Calculated properties

melt-quenched amorphous InGaZnO4 (quench rate 270 K/ps), H atom (neighbours Ga at 1.59 Å (which has 4 O), Ga at 1.74 Å (3 O); nearest O at 2.39 and 2.49 Å) at an O vacancy holding one H (charge 0; as H on metal; the missing O was bonded to 1 In and 2 Ga; nearest metals Ga at 1.7 Å, Ga at 1.7 Å, Zn at 2.9 Å, In at 3.4 Å and Zn at 3.5 Å) / LAK on r2SCAN geometries (remark: a learned potential made the glass; this form is never the stable one in HSE06) / s-projected atomic spin population (PAW sphere): 0.001 electrons
non-crystalline Ga-Zn oxide of metal composition Ga:Zn = 1:5, H atom (neighbours Zn at 1.67 Å (which has 3 O), Zn at 1.74 Å (3 O); nearest O at 2.90 and 2.92 Å) at an O vacancy holding one H (charge 0; as H on metal; the missing O was bonded to 1 Ga and 2 Zn; nearest metals Zn at 1.8 Å, Zn at 2.1 Å, Zn at 2.7 Å, Ga at 2.7 Å and Zn at 2.8 Å) / LAK on r2SCAN geometries (remark: a learned potential made the glass; this form is never the stable one in HSE06) / s-projected atomic spin population (PAW sphere): 0.002 electrons
amorphous In-Ga-Zn oxide (In:Ga:Zn = 2:3:1), In atom (neighbours O at 2.12, 2.15, 2.17, 2.21 and 2.38 Å; H at 2.08 Å; nearest metal Ga at 2.92 Å; 2.08 Å from the defect) at an O vacancy with one H 3.3 Å away (charge 0; as H on metal; the missing O was bonded to 2 In, 1 Ga and 1 Zn; the metals nearest to the vacant site are In at 1.9 Å, In at 2.0 Å, In at 2.6 Å, In at 2.8 Å and Ga at 3.4 Å) / HSE06 on r2SCAN geometries (remark: a learned potential made the glass; this form is never the stable one in HSE06) / s-projected atomic spin population (PAW sphere): 0.001 electrons / p-projected spin density integrated over the atomic PAW sphere: 0.000 electrons / l = 2 spin population in the atom's PAW augmentation sphere: 0.000 electrons
amorphous Ga-Zn oxide (Ga:Zn = 2:1), Zn atom (neighbours O at 1.94, 1.98, 2.05, 2.22 and 2.27 Å; nearest metal Ga at 3.12 Å; 3.34 Å from the defect) at an O vacancy with one H 3.6 Å away (charge 0; as H on metal; the missing O was bonded to 2 Ga and 1 Zn; the metals nearest to the vacant site are Ga at 1.6 Å, Ga at 1.8 Å, Zn at 2.1 Å, Ga at 3.2 Å and Ga at 3.3 Å) / LAK on r2SCAN geometries (remark: a learned potential made the glass; this form is never the stable one in HSE06) / s-projected atomic spin population (PAW sphere): 0.003 electrons / p-projected spin density integrated over the atomic PAW sphere: 0.003 electrons / l = 2 spin population in the atom's PAW augmentation sphere: 0.004 electrons